Compound & Symmetry & Case & Theory & Remark & Result \\
\hline
Fe3 Ga1 Rh4 & No. 123 & - & r2SCAN & - & fractional change in magnetic moment per fractional change in volume 0.28; bulk modulus of elasticity 215 GPa \\
η-carbide-type Ti$_{3}$Cu$_{3}$O & - & - & r2SCAN & - & unscreened free-carrier plasma energy ħω_p 2.67 eV; negative of the ratio of the real to the imaginary part of the permittivity at 633 nm 0.12; α$_{s}$ (opaque sample) 41 %; daylight transmittance of a 10 nm film 26 %; absorptive part ε$_{2}$ of the interband dielectric function averaged from 800 to 2500 nm 45 \\
L12 LaSn3 & Pm-3m & - & r2SCAN & - & intensity reflection coefficient at 450 nm 67 %; intensity reflection coefficient at 550 nm 71 %; intensity reflection coefficient at 633 nm 70 %; intensity reflection coefficient at 650 nm 70 % \\
B6 Nb2 Ti3 & No. 65 & - & r2SCAN & - & absorptive part ε$_{2}$ of the interband dielectric function averaged from 800 to 2500 nm 24 \\
C$_{10}$H$_{12}$CdN$_{10}$O$_{4}$S$_{2}$ & No. 14 & - & r²SCAN+rVV10 & - & bulk modulus of elasticity 17.2 GPa \\
SrPb$_{2}$Br$_{6}$·5H$_{2}$O & No. 15 & - & r²SCAN shifted to the HSE06 gap & - & n$_{b}$(589 nm) 2.00; index of refraction at 589 nm approximately perpendicular to the bc-plane 2.02; n(589 nm) at 7° from c 2.03 \\
Pt4 Sb3 Sn1 Sr2 & No. 115 & 119Sn Mössbauer spectrum & r2SCAN & - & isomeric shift of Sn referred to CaSnO$_{3}$ or SnO$_{2}$ 1.87 mm/s; QS(Sn) 1.07 mm/s; main component V$_{zz}$ of the EFG tensor at Sn -12.9 ×10²¹ V/m²; asymmetry parameter η of the Sn EFG tensor 0.00 \\
Be2 H2 P1 Rb1 & No. 63 & - & r2SCAN & - & electron effective mass along [100] 0.39 m₀; conduction-band effective mass along b 0.71 m₀; conduction-band effective mass along c 0.78 m₀ \\
Cs1 Pb1 Pu1 S3 & No. 11 & - & r²SCAN+rVV10 shifted to the HSE06 gap & - & computed absorption edge offset above E$_{g}$ 0.30 eV; absorption threshold for vertical transitions at α = 10 μm⁻¹ 3.39 eV; α$_{direct}$ at λ = 589 nm 0.058 per μm; limiting efficiency of a 0.5-micrometre-thick solar cell based on the direct absorption spectrum 15.4 % \\
B2 Cs2 Hf1 O6 & No. 166 & - & r²SCAN+rVV10 & - & computed spin-orbit-corrected direct band-gap energy 4.46 eV \\
CaLaMnNbO6 & Pc & - & r²SCAN+U & - & main component V$_{zz}$ of the EFG tensor at Nb -1.60 ×10²¹ V/m²; asymmetry parameter η of the Nb EFG tensor 0.97; Nb quadrupolar coupling constant C$_{Q}$ (absolute value) 12.4 MHz; highest Nb NQR frequency 1.89 MHz \\
C2 Ho1 K1 O6 & No. 15 & - & r2SCAN & 4f levels left out & band-gap shift per unit pressure 39.2 meV/GPa; computed band gap volume deformation potential -2.37 eV; computed direct band gap deformation potential ∂E$_{g}$,dir/∂ln V -2.37 eV; bulk modulus of elasticity 60.5 GPa \\
Ir1 Ni4 Ti5 & No. 123 & - & r2SCAN & - & unscreened free-carrier plasma energy ħω_p 3.79 eV; lowest of the three principal unscreened plasma energies 1.30 eV; lowest bulk plasmon energy 14.66 eV; α$_{s}$ (opaque sample) 44 %; daylight transmittance of a 10 nm film 31 %; spectral width of the indefinite-permittivity range 0.00 eV \\
Sr2RhPd3Sn4 & P-4m2 & - & r2SCAN & - & E$_{form}$ -0.72 eV per atom \\
BaAsS2 & P21/c & - & r²SCAN+rVV10 & - & effective electron mass at 25° to the [101] direction 0.58 m₀; effective electron mass at 4° to the [10$\bar{1}$] direction 0.67 m₀; conduction-band effective mass along b 1.6 m₀ \\
In1 Pt1 Ti4 & No. 12 & - & r2SCAN & - & ω$_{p}$ 3.53 eV; RMS Fermi velocity 3.53 ×10⁵ m/s; λ × ρ$_{0}$ 14.8 ×10⁻¹⁶ Ω m²; ħω_p,min 2.33 eV; ω$_{p}$,max 4.73 eV; resistivity × MFP along the best axis 8.62 ×10⁻¹⁶ Ω m² \\